Simulation summary

Calculations on Sn-doped tetragonal ZrO2 (P42/nmc) with 12.5% of the cation sites substituted (stress-free, one quasi-random Zr28Sn4O64 cell) with r2SCAN+rVV10 yield a mean Bader net atomic charge on tin of 2.59 e, a mean Bader net atomic charge on zirconium of 2.70 e and a mean Bader net atomic charge on oxygen of -1.34 e. Calculations on the aqueous cleavage of the In-O bond of In(OH)2(H2O)-OSn(OH)3 (a cluster model of an oxide of In, Ga, Zn or Sn, such as IGZO or ITO) by H3PO4 (3 further explicit waters, etchant at 1 mol/L, a path on which the metal first binds the new group) with ωB97M-V/C-PCM//B3LYP-D4 (remark: this method missed its lab check; in ωB97M-V/SMD it lies below a neighboring minimum, so is no barrier from that side; includes the metal's uptake of water; the metal may hold too few waters; forms with a further bridge, which can be much lower, were left out) yield a Gibbs free energy of the first transition state (In-O bond formation) relative to the separated reactants at 25 °C of -75.1 kJ/mol. Calculations on the initial uptake of dichlorobis(cyclopentadienyl)hafnium after the inhibitor acetylacetone (enol) (100 Pa; a full layer wherever it stays) on bare W(110) versus amorphous Si3N4 with 4.3 NH2 and 4.3 NH per nm² (precursor at 10 Pa) with transition-state theory on optB88-vdW//r2SCAN+rVV10 (no better than guessing on published processes) (remark: r2SCAN+rVV10 missed its lab check on sticking probabilities; first steps on ideal surfaces, not a film's selectivity; one patch of a glass that a learned potential made; the limits are for a further step that takes 1 s or no time; the reference surface relaxed to a lower form; the slab has a lower form; this approach missed its lab check on selectivity; uptake on W(110) may be too high) yield a lower bound on log10(r_uptake on W(110) / r_uptake on Si3N4) at 150 °C of 46.0, a lower bound on log10(r_uptake on W(110) / r_uptake on Si3N4) at 250 °C of 34.8, a lower bound on log10(r_uptake on W(110) / r_uptake on Si3N4) at 350 °C of 27.2, an upper limit of log10 of the uptake rate on W(110) over that on Si3N4 at 150 °C of 98.1, an upper limit of log10 of the uptake rate on W(110) over that on Si3N4 at 250 °C of 79.5 and an upper limit of log10 of the uptake rate on W(110) over that on Si3N4 at 350 °C of 66.8. With r2SCAN with spin–orbit coupling, we obtain for rutile platinic oxide (P42/mnm) (r2SCAN structure) (remark: it has a gap, or nearly one, in some functional, so may be no metal; the lattice has imaginary phonons at 295 K in one or more functionals) a v_F (Fermi-surface average) of 2.41 ×10⁵ m/s. Calculations on an O atom (bonded to 4 In; 2.96 Å from the defect) at interstitial H (charge -1; as a hydroxyl; nearest metals Ga at 2.3 Å, In at 2.4 Å, Zn at 2.7 Å, In at 2.7 Å and Zn at 2.8 Å) in amorphous multicomponent oxide with In, Ga and Zn cations in a mole ratio of 2:1:2 with DFT-r2SCAN (remark: such values missed their lab check; a learned potential made the glass; it may ionize in a larger cell; metals trap two of the electrons, and in HSE06 such forms are almost never as stable as charge +1) yield a nuclear quadrupole coupling constant C_Q of ¹⁷O of -0.80 MHz and an electric-field-gradient (EFG) asymmetry η of 0.56. Calculations on the monoclinic polymorph of ZrO2 (space group P21/c) (clamped to the polar phase's (111) plane at -1% biaxial strain, in its own lowest orientation) with DFT-PBEsol (remark: not checked against measurements; the monoclinic phase is strongly distorted) yield a relative energy (polar Pca2_1 film = 0) of 20.4 meV per formula unit. Calculations on Y on In's site in bixbyite In2O3 (Ia-3) (charge +1, spin 1/2, on the In site with 6 O at a mean 2.19 Å, about C2 symmetry) with DFT-HSE06 yield a total indium spin population of -0.04 electrons, a total oxygen spin population of 1.04 electrons and a total yttrium spin population of 0.00 electrons. With DFT-r2SCAN, we obtain for a freestanding 1.05-nm-thick (110)-oriented thin film of cubic ruthenium monoaluminide (Pm-3m) (5 atomic layers, with 7.9 Cl atoms/nm² adsorbed in an ordered layer on the top face) (remark: not checked against measurements; magnetic here, unlike the bulk, perhaps spuriously; the adsorbed atoms are so close that they probably repel and overlap) a [E(slab + n Cl) − E(slab) − (n/2) E(Cl2)]/n without ZPE of -2.05 eV. With ωB97X-D3(BJ), we obtain for the transition state of the gas-phase reaction Si(CH3)2(N(CH3)2)2 + Si(OH)(OSiH3)3 → Si(OH)(CH3)2(N(CH3)2) + Si(OSiH3)3(N(CH3)2) (singlet path; second reactant: a molecular model of a lone silanol; surface modeled: silica) an incipient Si–N bond distance of 1.85 Å and a Mayer bond order of the forming Si-N bond of 0.80. With PBE0-D3(BJ)//ωB97X-D3(BJ), we obtain for the dissociative (e,2e) ionization of gas-phase FeBr(CO)4 to CO⁺ and neutral FeBr(CO)3 (remark: not checked against measurements; a ground state's spin is unsure) a thermodynamic threshold energy at 0 K of 15.07 eV. Calculations on the band of the O-H stretch of weakly hydrogen-bonded OH bonded to Si (one mode per cell) at the reacting site before the step O-H* + SiH2I2 → O-SiH2I* + HI on (101) surface of α-cristobalite SiO2 with 4.9 Q³ silanols/nm² (1.6 nm² cell) with DFT-PBEsol yield a mean bond distance of the stretching bonds of 0.985 Å. With r2SCAN molecular dynamics, we obtain for one impact of a neutral 25 eV Cl atom on HfO2(-111) (monoclinic, clean surface) (incident along the normal, aimed at a point 0.1 Å from the highest Hf atom, on a line that passes 1.69 Å from O at the top and 0.10 Å from Hf 0.9 Å below the top, slab at 0 K) (remark: one trajectory, not a mean) a maximum depth reached by the incident Cl (zero at the highest slab atom, positive into the slab) of -0.56 Å, a projectile–Hf distance of closest approach of 1.51 Å, a projectile–O distance of closest approach of 1.86 Å, a maximum recoil energy of any O target atom of 1.90 eV and a maximum recoil energy of any Hf target atom of 11.72 eV.